First-principles data

SrPbFeTaO6 (F-43m) / PBEsol+U (remark: not the ground state) / net magnetic moment μ 0.50 μB/atom
Fe5Ni (P4/mmm) / LDA+SOC (remark: not the ground state) / net magnetic moment μ 2.07 μB/atom
Li3UO4 (I4/mmm), +3% uniaxial strain along [100] / r2SCAN / net magnetic moment μ 0.12 μB/atom
WRe3S6Te2 (P3m1) / optB86b-vdW / net magnetic moment μ 0.05 μB/atom